orthorhombic MnRhB$_{2}$ (Amm2) by r²SCAN => D$_{calc}$ 7.94 g/cm^3, formation energy ΔE$_{cp}$ relative to the most competing phases 96 meV atom⁻¹, cohesive energy 5.62 eV per atom, density of states at the Fermi level 0.36 per eV per atom
Ti5Re3OsPd (P4/mmm), (112) surface by r²SCAN => surface energy per unit area 3.04 J/m²
orthorhombic Li$_{3}$TlGa$_{2}$O$_{6}$ (Cmc2$_{1}$) by r2SCAN+rVV10 => net magnetization 0.00 μB/atom
TiO(TeO3) (Pnma) by HSE => calculated bandgap energy 3.57 eV
tetragonal Bi$_{6}$Cu$_{2}$ThO$_{8}$Br$_{8}$ (I4/mmm) by HSE06+D3 => calculated minimum direct band gap 1.69 eV, calculated band gap with SOC 1.24 eV, D$_{calc}$ 8.13 g/cm^3, formation energy ΔE$_{cp}$ relative to the most competing phases 16 meV atom⁻¹
NaIn3P2Te2 (P-4m2) by r²SCAN => D$_{calc}$ 4.53 g/cm^3, formation energy ΔE$_{cp}$ relative to the most competing phases 33 meV atom⁻¹, cohesive energy 2.98 eV per atom
monoclinic V$_{17}$Fe$_{3}$Sb$_{16}$ (P2) by r²SCAN => E$_{form}$ -0.16 eV per atom
hexagonal Zr$_{2}$Ni$_{3}$Si (P6$_{3}$/mmc) by r²SCAN => net magnetization 0.00 μB/atom
GaAsO4 (P-421m), (001) surface by r²SCAN => surface energy per unit area 1.04 J/m²
hexagonal NaY$_{7}$C$_{4}$ (P$\bar{6}$m2) by r²SCAN => G 23 GPa, E-modulus 59 GPa
HfTiO4 (C2/c), (001) surface by the study of adsorption in HSE06 (starting from r2SCAN's structures) => adsorption energy E$_{ads}$ of H at the HSE06 level 0.18 eV
cubic Mg$_{13}$Co$_{3}$O$_{16}$ (Pm$\bar{3}$m) by HSE => maximum atomic magnetic moment μ$_{max}$ 2.61 Bohr magnetons, saturation magnetisation μ_0M_s 0.00 T, FM stabilisation energy against the most favourable competing order -32 meV per magnetic atom